Simulation summary

Within r2SCAN, substitutional Rh on the Ga site (Rh(Ga)) in monoclinic Ga₂O₃ (octahedral Ga site, neutral) is found to have a displacement of Rh from the lattice site of 0.08 Å.